Computed values

HfI3 [P63/mcm] | r2SCAN+rVV10 | unscreened Drude plasma energy: 2.37 eV | minimum unscreened plasma energy over polarizations: 0.93 eV | ħω of the lowest plasmon: 1.65 eV | interband absorption onset energy: 0.51 eV | energy width of the transparent range above the plasmon: 1.78 eV | α_s (opaque sample): 75 %
La4AuSe2S [P2/m] | r2SCAN+rVV10 | ⟨q_Bader⟩(La): 1.57 e | ⟨q_Bader⟩(Au): -1.82 e | ⟨q_Bader⟩(Se): -1.47 e | ⟨q_Bader⟩(S): -1.55 e
Ni3Pd2Pt3 [Pmmm] | r²SCAN | on-site magnetic moment m_Pd: 0.34 μB
Bi3In3Sr2 [Pmmm] | r2SCAN+rVV10 | number of 5s electrons per indium atom in filled states: 1.5 | DOS-weighted average of E − E_F over occupied In 5s states: -4.80 eV | number of 5p electrons per indium atom in filled states: 1.9 | number of 6s electrons per bismuth atom in filled states: 1.8 | DOS-weighted average of E − E_F over occupied Bi 6s states: -10.81 eV | number of 6p electrons per bismuth atom in filled states: 3.5
IrNiPt [P4mm] | r²SCAN | number of 3d electrons per nickel atom in filled states: 8.7 | DOS-weighted average of E − E_F over occupied Ni 3d states: -2.07 eV | number of 5d electrons per iridium atom in filled states: 7.9 | DOS-weighted average of E − E_F over occupied Ir 5d states: -3.84 eV | number of 5d electrons per platinum atom in filled states: 9.0 | DOS-weighted average of E − E_F over occupied Pt 5d states: -3.82 eV
Bi2O6Zn [P42/mnm] | r²SCAN | ratio of bulk modulus to shear modulus: 2.47 | longitudinal elastic wave velocity (v_l): 5.22 km/s | sound velocity v_T (shear mode): 2.68 km/s | average sound velocity: 3.00 km/s | Debye temperature T_D: 382 K | lower limit of lattice thermal conductivity: 1.1 W/(m·K)
BaO4PtSr [I4mm] | r²SCAN | compression modulus: 129 GPa
C18H16N6 [P21/c] | r2SCAN+rVV10 | m_e*: 8.70 m0
F3LiPb [R3c] | r2SCAN shifted to the HSE06 gap | photon energy at which the direct absorption coefficient reaches 1 μm⁻¹: 5.67 eV | calculated excess of the optical onset over the energy gap: 0.00 eV | photon energy at which the direct absorption coefficient reaches 10 μm⁻¹: 5.81 eV | direct contribution to the absorption coefficient at 589 nm: 0.00 per μm | ideal solar cell efficiency η (thickness L = 0.5 μm, direct absorption): 0.0 %
AlSe2Ta4Te6 [Imm2] | r2SCAN+rVV10 | n-type DOS effective mass: 1.1 m0 | N_c at 300 K: 2.8e+19 per cm³ | separation between the lowest conduction band and the next one of the same spin: 0.25 eV | separation between the spin-up and spin-down conduction band minima: 0.02 eV | hole mass: 3.5 m0 | m_dh*: 3.3 m0
Sr2Pd4ZnIn3 [P-4m2] | r²SCAN | N(E_F): 0.46 per eV per atom
Ba4InO [I41/a] | r²SCAN | principal component of the electric field gradient at the barium site: -17.8 ×10²¹ V/m² | Ba-site field-gradient asymmetry parameter: 0.93 | absolute value of eQV_zz/h at the barium nucleus: 101 MHz | Ba NQR frequency ν_NQR (highest line): 57.5 MHz | principal component of the electric field gradient at the indium site: -11.8 ×10²¹ V/m² | In-site field-gradient asymmetry parameter: 0.00
Sc5Hf5Sn6 [Amm2] | r²SCAN | number of 3d electrons per scandium atom in filled states: 1.9 | DOS-weighted average of E − E_F over occupied Sc 3d states: -1.66 eV | number of 5d electrons per hafnium atom in filled states: 3.0 | DOS-weighted average of E − E_F over occupied Hf 5d states: -1.77 eV | number of 5s electrons per tin atom in filled states: 1.3 | DOS-weighted average of E − E_F over occupied Sn 5s states: -8.02 eV
BeMnRb2S4 [Fddd] | r2SCAN+rVV10 | net spin moment: 0.00 μ_B/atom
La2PtO4 [I4/mmm] | r²SCAN | small-sphere absorption in water over the 400–700 nm range: 3.6 μm²/μm³ | small-sphere absorption in water over the 700–1350 nm range: 0.85 μm²/μm³
Al5Ca2Ga3 [P-4m2] | r²SCAN | ⟨q_Bader⟩(Ca): 1.38 e | ⟨q_Bader⟩(Ga): -1.14 e | ⟨q_Bader⟩(Al): 0.13 e